DFT results

According to r²SCAN, Sr₄SnGeO₈ in C2/m has a theoretical minimum vertical band gap of 3.532 eV.

At the r²SCAN level, SiN2 in Pa-3 shows a theoretical minimum vertical band gap of 6.352 eV.

According to TPSS, Mg2AgAlSe4 in I-42m has a theoretical minimum vertical band gap of 2.014 eV.

According to B3PW91, K2SCl6 in Fm-3m has a theoretical minimum vertical band gap of 3.527 eV.